β-Si3N4, substitutional germanium impurity at the silicon site complexed with a substitutional carbon impurity at the silicon site, charge +1, spin 1/2, about C1 symmetry, nucleus: C with 3 N at 1.38 to 1.40 Å, part of the defect, 2.55 Å from the atom with the most spin by HSE06 -> ¹³C hyperfine A-tensor eigenvalue closest to zero -0.43 MHz, ¹³C hyperfine principal value A2 (intermediate in magnitude) -0.75 MHz, principal ¹³C hyperfine coupling constant of largest magnitude 1.86 MHz, core-polarization correction to the ¹³C Fermi-contact hyperfine coupling -0.08 MHz
4H-SiC in P63mc, substitutional nitrogen impurity at the carbon site complexed with a substitutional magnesium impurity at the silicon site, 4H polytype, charge +1, spin 1, on the hexagonal site of C and the quasi-cubic site of Si, about Cs symmetry, nucleus: C with 3 Si at 1.85 to 1.86 Å and 1 Mg at 2.14 Å, 3.4 Å from the atom with the most spin by HSE06 -> ¹³C hyperfine A-tensor eigenvalue closest to zero 2.18 MHz, ¹³C hyperfine principal value A2 (intermediate in magnitude) 3.47 MHz, principal ¹³C hyperfine coupling constant of largest magnitude 52.6 MHz, core-polarization correction to the ¹³C Fermi-contact hyperfine coupling -19.6 MHz
cubic diamond (C), substitutional beryllium dopant, charge 0, spin 1, about Cs symmetry, nucleus: C with 3 C at 1.50 to 1.52 Å and 1 Be at 1.61 Å, 2.74 Å from the atom with the most spin by HSE06 -> ¹³C hyperfine A-tensor eigenvalue closest to zero 1.18 MHz, ¹³C hyperfine principal value A2 (intermediate in magnitude) 1.98 MHz, principal ¹³C hyperfine coupling constant of largest magnitude 14.5 MHz, core-polarization correction to the ¹³C Fermi-contact hyperfine coupling -4.87 MHz
hexagonal BN, substitutional magnesium impurity at the boron site complexed with a substitutional carbon impurity at the boron site, at the measured lattice, charge -1, spin 1/2, about C1 symmetry, nucleus: C with 3 N at 1.33 to 1.43 Å, part of the defect and with the most spin by HSE06 (remark: this charge is never the stable one) -> ¹³C hyperfine A-tensor eigenvalue closest to zero 30.2 MHz, ¹³C hyperfine principal value A2 (intermediate in magnitude) 30.6 MHz, principal ¹³C hyperfine coupling constant of largest magnitude 198 MHz, core-polarization correction to the ¹³C Fermi-contact hyperfine coupling -68.1 MHz